{"formula": "clean Mo(100) surface after addition of 1.3 S/nm²", "case": "recoil ejection of Mo from the surface, kick along the outward normal to Mo, 9 Mo-Mo and 1 Mo-S bonds to the surface, 1.42 Å below the highest atom, 0.79 nm² cell at 0 K", "xc": "r²SCAN molecular dynamics", "remark": "not checked against measurements; r2SCAN probably overstates the slab's magnetism", "estimated residual outward kinetic energy of Mo after escape, for a recoil energy of 7.485 eV [eV]": 0.14, "estimated residual outward kinetic energy of Mo after escape, for a recoil energy of 7.897 eV [eV]": 0.54, "estimated residual outward kinetic energy of Mo after escape, for a recoil energy of 9.544 eV [eV]": 2.18}